DFT results

1. gaseous Ti(OEt), name: ethoxotitanium: ωB97M-V//ωB97X-D3(BJ) (remark: a ground state's spin is unsure) Ti 3d contribution to the orbital from which the electron is removed in vertical ionisation 81 %, Ti 4s contribution to the orbital from which the electron is removed in vertical ionisation 9 %, ionized-orbital character not attributable to occupied free-atom shells (vertical ionization) 7 %, RMS radius of the orbital vacated by vertical ionization 1.2 angstrom